gas-phase reaction GaF3(thf) → GaF3 + THF, thf: tetrahydrofuran
functional: a collision-limit estimate on CCSD(T)//PBE0-D3(BJ)
remark: not checked against measurements
log10 of an upper bound on the high-pressure rate constant in s⁻¹ at 200 °C: 2.0
log10 of an upper bound on the high-pressure rate constant in s⁻¹ at 300 °C: 4.7
log10 of an upper bound on the high-pressure rate constant in s⁻¹ at 400 °C: 6.6

gas-phase reaction YCp3(NH2Me) → YCp3 + MeNH2
functional: a collision-limit estimate on ωB97M-V//PBE0-D3(BJ)
remark: not checked against measurements
log10 of an upper bound on the high-pressure rate constant in s⁻¹ at 200 °C: 8.5
log10 of an upper bound on the high-pressure rate constant in s⁻¹ at 300 °C: 10.1
log10 of an upper bound on the high-pressure rate constant in s⁻¹ at 400 °C: 11.2